Task: estimate the WC result for Zr12Mn2CuAu (space group Cmmm) (remark: doubtful: it includes the strain energy of another functional's geometry).
Answer: mixing energy relative to Zr$_6$MnAu and Zr$_6$MnCu in the Cmmm structure 4.656 meV/atom